crystal  theory  remark  static k value
amorphous Hf79Al21 oxide  r2SCAN  a learned potential made the glass  16.1